Simulation summary

Within r2SCAN meta-GGA, AgAl2CuS4 (I-42m) is found to have a calculated minimum direct band gap of 1.847 eV.

Cd2O6SrTe (R-3) was studied in GW (G0W0@HSE06), where its calculated minimum direct band gap equals 3.955 eV.

BiScS3 (P21/m) (on the lattice of BiInS3) was studied in HSE06 hybrid DFT, where its calculated minimum direct band gap equals 2.336 eV.

Within HSE06 hybrid DFT, Pb3S3Se2Sn2 (R3m) (P = 2 GPa) is found to have a calculated minimum direct band gap of 0.226 eV.